First-principles data

zinc-blende InAs (F-43m) by HSE06 + spin-orbit coupling -> undoped Seebeck coefficient with scattering by density of states (300 K) -484 μV/K, undoped Seebeck coefficient with scattering by density of states (600 K) -216 μV/K, undoped Seebeck coefficient with scattering by density of states (900 K) -138 μV/K
Li$_3$DySb$_2$ (lithium dysprosium antimonide) (No. 164) by HSE06 -> undoped Seebeck coefficient with scattering by density of states (300 K) 189 μV/K, undoped Seebeck coefficient with scattering by density of states (600 K) 131 μV/K, undoped Seebeck coefficient with scattering by density of states (900 K) 110 μV/K